The (001) surface of perovskite YGaO3 (Pnma) (7.9 Å film) was studied in r2SCAN+D3(BJ), where its electron affinity χ equals 3.02 eV.
Within r2SCAN+rVV10, the (110) lead hexafluorozirconate surface (Cmme, orthorhombic) (slab thickness = 9.3 Å) is found to have an E_surf of 0.54 J/m².
Within HSE12s, the (001) La4YSe5 surface (I4/m, tetragonal) (slab thickness = 11.9 Å) (remark: doubtful) is found to have an electronic density of states near the Fermi level (within about 0.2 eV) of 0.484 states/eV per atom.
Within DFT (r2SCAN), the (101) PdAg4Zn5 surface (P4/mmm, tetragonal) (slab thickness = 9.1 Å) is found to have an electronic density of states near the Fermi level (within about 0.2 eV) of 0.319 states/eV per atom.
Within hybrid DFT (HSE06), BaCdOSe (P63mc) is found to have a calculated largest energy gap near the Fermi level of 2.604 eV and a calculated gap between the highest occupied and lowest unoccupied levels of 2.604 eV.
Rb_{Cs} in Cs2InF5 (P4/mmm, tetragonal) (sublattice concentration 1/8) was studied in TM (remark: doubtful: it includes the strain energy of another functional's geometry), where its substitutional energy equals 0.20 eV.
Within r2SCAN+D3(BJ)+SOC, Se substituting for As (site 2 of 2) in In4Ga4As3Sb5 (P1) (1 in 6) (remark: doubtful) is found to have a substitutional energy of -0.08 eV.
Within r2SCAN+rVV10, an isolated sheet of PdNb2S2Se4 (C2/m, monoclinic) (1 ML) is found to have a formation energy from the elements of -0.81 eV/atom.
As_{Se} (site 4 of 4) in a sheet of ZrSn2S2Se4 (sublattice concentration 1/12) was studied in hybrid DFT (HSE06), where its calculated largest energy gap near the Fermi level equals 0.888 eV and its calculated gap between the highest occupied and lowest unoccupied levels equals 0.000 eV.
V_{Pd}^{×} in TaPd (P4/mmm, tetragonal) (simulation box of 32 atoms) was studied in DFT-PBEsol, where its electronic density of states near the Fermi level (within about 0.4 eV) equals 0.736 states/eV per atom.
As measured, Al2O3 (phase not stated) has a mean surface energy of 0.905 J/m² (polycrystal). the (010) aluminum oxide surface (C2/c, monoclinic) (slab thickness = 5.7 Å) was studied in hybrid DFT (HSE06), where its E_surf equals 1.71 J/m².
the (110) Ba2ZnIn surface (Fm-3m, cubic) (slab thickness = 5.8 Å) was studied in DFT (r2SCAN), where its electronic density of states near the Fermi level (within about 0.2 eV) equals 1.073 states/eV per atom.
MoIr8 (I4/mmm, tetragonal) was studied in r2SCAN+SOC (remark: doubtful: it includes the strain energy of another functional's geometry), where its formation energy from the elements equals -0.15 eV/atom.
Mg4Si4SeO11 (P1, triclinic) (middle impurity pair) was studied in hybrid DFT (HSE06), where its shortest Se–Se distance equals 3.528 Å.
the (100) Hf2TiGa2 surface (P4/mbm, tetragonal) (slab thickness = 10.4 Å) was studied in r2SCAN+D3(BJ)-ATM, where its WF equals 4.01 eV.
Within hybrid DFT (HSE06), the (100) ZrNiGe surface (Pnma, orthorhombic) (slab thickness = 9.8 Å) is found to have a calculated E_gap of 0.00 eV.